Calculated properties

Within SCC-DFTB (tight binding), BC8 carbon (-1.2% (110) biaxial strain) is found to have a hole effective mass (harmonic mean over directions) of 0.628 m_e. Measurements on unstrained C (diamond, Fd-3m) find a hole mass of 0.75 m_e (Hall effective mass).